DFT results

In3AlAs4 in P-43m, (210) surface | DFT-r2SCAN | surface formation energy 0.77 J/m²